Computed values

- K2MnSn3O8 (R3m), tin-119 Mössbauer spectra: r²SCAN isomer shift against CaSnO3 or SnO2 (Sn) 0.29 mm/s, quadrupole splitting (Sn) -0.98 mm/s, field gradient Vzz (Sn) 11.8 ×10²¹ V/m², field gradient's asymmetry (Sn) 0.07
- NiPdIn2 (P4/mmm): r²SCAN volume 16 Å³ per atom
- Ca2InBi5 (Cmmm): r2SCAN+rVV10 colour CIELAB (L*) 90, colour CIELAB (a*) 0.00, colour CIELAB (b*) 7, colour CIELAB (C*) 7
- C12H14I2N2 (P21/c): r2SCAN+rVV10 electron effective mass 8.60 electron masses